DFT results

PET-OMat-S (machine-learned potential) gives Nb6MoZn [I4/mmm] an elastic constant C44 of 22.50 GPa, a Poisson's ratio (Hill average) of 0.417, a longitudinal speed of sound in a polycrystal of 4.897 km/s, a transverse speed of sound in a polycrystal of 1.844 km/s and an elastic Debye temperature of 239.5 K. PET-OMAD-S (machine-learned potential) gives TaMgGe [P4/nmm, tetragonal] an elastic constant C44 of 47.17 GPa and a Poisson's ratio (Hill average) of 0.296. MACE-MPA-0 (machine-learned potential) gives La2TeH4 [R-3m] an elastic constant C44 of 25.76 GPa, a Poisson's ratio (Hill average) of 0.231, a longitudinal speed of sound in a polycrystal of 4.401 km/s, a transverse speed of sound in a polycrystal of 2.603 km/s and an elastic Debye temperature of 335.1 K. MACE-MPA-0 (machine-learned potential) gives ordered Zr$_{0.75}$Hf$_{0.25}$Al$_{2}$ [P3m1, trigonal] an elastic constant C44 of 78.76 GPa, a Poisson's ratio (Hill average) of 0.253, a longitudinal speed of sound in a polycrystal of 6.907 km/s, a transverse speed of sound in a polycrystal of 3.971 km/s and an elastic Debye temperature of 504.5 K. rigid-ion Morse (force field) predicts that Zn$_{3}$Ca$_{2}$O$_{5}$ [R$\bar{3}$m, rhombohedral] has an elastic constant C44 of 89.07 GPa, a Poisson's ratio (Hill average) of 0.291, a longitudinal speed of sound in a polycrystal of 6.692 km/s, a transverse speed of sound in a polycrystal of 3.636 km/s and an elastic Debye temperature of 546.4 K. MACE-MPA-0 (machine-learned potential) predicts that TaV2N3 [P4/mmm] has an elastic constant C44 of 91.97 GPa, a Poisson's ratio (Hill average) of 0.305, a longitudinal speed of sound in a polycrystal of 7.080 km/s, a transverse speed of sound in a polycrystal of 3.749 km/s and an elastic Debye temperature of 559.0 K. MACE-MPA-0 (machine-learned potential) gives GaAl4Sb3As2 [R3m] an elastic constant C44 of 22.88 GPa, a Poisson's ratio (Hill average) of 0.301, a Vickers hardness (empirical estimate) of 3.852 GPa, a longitudinal speed of sound in a polycrystal of 4.617 km/s, a transverse speed of sound in a polycrystal of 2.461 km/s and an elastic Debye temperature of 271.8 K. PET-OMAD-S (machine-learned potential) predicts that AlIn$_{2}$YN$_{4}$ [I$\bar{4}$, tetragonal] has an elastic constant C44 of 57.93 GPa, a Poisson's ratio (Hill average) of 0.357, a longitudinal speed of sound in a polycrystal of 5.887 km/s, a transverse speed of sound in a polycrystal of 2.773 km/s and an elastic Debye temperature of 380.3 K. PET-OMAD-S (machine-learned potential) gives MgCa$_{2}$S$_{3}$ [P$\bar{3}$m1, trigonal] an elastic constant C44 of 45.73 GPa, a Poisson's ratio (Hill average) of 0.237, a longitudinal speed of sound in a polycrystal of 6.621 km/s, a transverse speed of sound in a polycrystal of 3.886 km/s and an elastic Debye temperature of 468.0 K. PET-OMat-S (machine-learned potential) predicts that Mo$_{6}$Ta$_{2}$Ti [P$\bar{3}$1m, trigonal] has an elastic constant C44 of 85.63 GPa, a Poisson's ratio (Hill average) of 0.345, a longitudinal speed of sound in a polycrystal of 5.366 km/s, a transverse speed of sound in a polycrystal of 2.609 km/s and an elastic Debye temperature of 344.2 K. GGA-PBEsol predicts that In$_{5}$NP$_{3}$As [R3m, rhombohedral] has an elastic constant C44 of 26.16 GPa, a Poisson's ratio (Hill average) of 0.317, a Vickers hardness (empirical estimate) of 4.356 GPa, a longitudinal speed of sound in a polycrystal of 4.519 km/s, a transverse speed of sound in a polycrystal of 2.341 km/s and an elastic Debye temperature of 271.0 K. PET-OMAD-S (machine-learned potential) gives MoZr$_{5}$Si$_{4}$ [P4/m, tetragonal] an elastic constant C44 of 101.1 GPa, a Poisson's ratio (Hill average) of 0.245, a longitudinal speed of sound in a polycrystal of 6.316 km/s, a transverse speed of sound in a polycrystal of 3.671 km/s and an elastic Debye temperature of 467.4 K.